PBEsol gives europium substituting for gadolinium (Eu_Gd) in pyrochlore gadolinium titanate (substitution level 1/8) a total spin magnetic moment of the cell of 55 μ_B and a maximum local spin moment of 6.828 μ_B.

r2SCAN gives a neutral tellurium-on-iodine antisite (Te_I) in Br4 I2 Rb2 Te1 in I4/m (calculated in a cell of 36 atoms) a computed widest DOS gap near the Fermi level EF of 1.642 eV and a computed occupied-unoccupied gap of 0.000 eV.

WC gives Mg2Zn4Se4TeS in Cm a mh* (harmonic average over directions) of 0.326 m_0.

r2SCAN gives sulfur substituting for nitrogen (S_N) (site 3 of 3) in C1 N3 Nb2 Ti2 in P4mm (substitution level 1/12) a lattice parameter a of 3.098 Å, a c lattice constant of 9.005 Å, a mean distance between the dopant and its 6 nearest neighbours of 2.468 Å and a per-atom volume change ΔV/V0 of 4.901 %.

r2SCAN gives Fe substituting for Ge in SnGeO4 in Cmmm (1 in 8) a substitution energy E_sub of 1.78 eV.

PBEsol predicts that zinc substituting for indium (Zn_In) (site 1 of 3) in In3 N6 Sc2 Y1 in Pmm2 (substitution level 1/6) has a substitution energy E_sub of 1.11 eV.

PBEsol gives aluminum substituting for antimony (Al_Sb) (site 1 of 2) in Bi1 Ca8 Sb5 in I-4 (substitution level 1/10) a D(E) averaged from about 0.4 eV below to about 0.4 eV above EF of 0.397 states/eV per atom.

PBEsol predicts that the (11-20) surface of RbMnVBr6 in P312 (6.7 Å film) has a net spin moment of 0.78 μB/atom.

vdW-DF3-opt1 predicts that Al1 Ca2 Ga3 Ir4 in P-4m2 has a D(E) averaged from about 0.4 eV below to about 0.4 eV above EF of 0.389 states/eV per atom.

r2SCAN gives the (100) surface of BaIrRhP2 in I-4m2 (3.9 Å film) a mean NN distance of 2.442 Å, a height difference between the highest and lowest nuclei in the film of 3.860 Å and a minimum interatomic distance of 2.224 Å.

HSE06 predicts that gold substituting for magnesium (Au_Mg) in magnesium dicarbide in P42/mnm (with 12.5% gold) (remark: doubtful) has a computed widest DOS gap near the Fermi level EF of 0.983 eV.

PBEsol gives Co1 Mn3 Si2 V2 in R3m an elastic stiffness c33 of 469.8 GPa, an elastic stiffness c44 of 146.4 GPa, a Poisson's ratio from the Hill-averaged bulk and shear moduli of 0.270, a longitudinal wave speed cL in a polycrystal of 7.993 km/s, a polycrystalline shear wave velocity of 4.489 km/s and a θD from the mean sound velocity of 671.5 K.